Computed values

Hg3FrF7 in C2/m by r2SCAN meta-GGA => conduction-band effective mass at 15° from [10−1] 0.41 m_0, electron effective mass me* along the b direction 0.42 m_0, conduction-band effective mass at 3° from [101] 0.46 m_0